DFT results

α-cristobalite SiO2(101) with 4.9 Q³ silanols/nm², surface O atom (bonded to H and Si, and to Al of the adsorbate; donating an H bond to O; 0.1 Å below the adsorbate-free surface's top heavy atom) beside intact adsorbed AlBr3, areal coverage of 0.61 per square nanometer by PBEsol ΔSCF on r²SCAN+rVV10 geometries (remark: its lab check passed, but had no case like this) → O 1s XPS peak position on a binding-energy scale zeroed at the adsorbate-free surface's vacuum level and calibrated with one measured line 539.78 eV, ΔBE(O 1s) vs. the substrate peak 1.84 eV
clean α-Al2O3(0001), surface O atom (bonded to 3 Al, and to Si of the adsorbate; 0.1 Å below the adsorbate-free surface's top heavy atom; one of 3 alike) beside reacted SiH2 (split into Si (on O) and 2 × H (on Al)), areal coverage of 0.73 per square nanometer by PBEsol ΔSCF on r²SCAN+rVV10 geometries (remark: its lab check passed, but had no case like this; other products may be lower) → O 1s XPS peak position on a binding-energy scale zeroed at the adsorbate-free surface's vacuum level and calibrated with one measured line 536.34 eV, ΔBE(O 1s) vs. the substrate peak 0.87 eV
aminated m-HfO2(001) surface with bridging NH2 and bridging OH coverages of 3.8 and 3.8 nm⁻², respectively, O atom (in ClMoO2; bonded to Mo, and to Hf of the surface) of the adsorbed product of the step N-H* + MoO2Cl2 → N-MoO2Cl* + HCl, areal coverage of 0.95 per square nanometer by PBEsol ΔSCF on r²SCAN+rVV10 geometries (remark: its lab check passed, but had no case like this; the surface is metastable, as it has a lower form; the product may have lower forms) → O 1s XPS peak position on a binding-energy scale zeroed at the adsorbate-free surface's vacuum level and calibrated with one measured line 534.86 eV, ΔBE(O 1s) vs. the substrate peak 0.05 eV